Calculated properties

Q: What does optB88-vdW give for the V_S⁰ defect (next to 3 Nb) in NbWS4 (P-6m2) (24-atom simulation cell, with respect to the elemental phases) (remark: doubtful: it includes the strain energy of another functional's geometry)?
A: The formation energy E_f is 2.84 eV.

Task: estimate the DFT (PBEsol) result for W substituting for Mo in MoN (Amm2) (under -3% of biaxial strain in the (10-10) plane, 1 in 16).
Answer: a-axis length 2.741 Å, b 2.759 Å, unit-cell parameter c 5.037 Å, average distance from the dopant site to its 6 nearest neighbors 2.116 Å and lattice volume change on a per-atom basis 0.070 %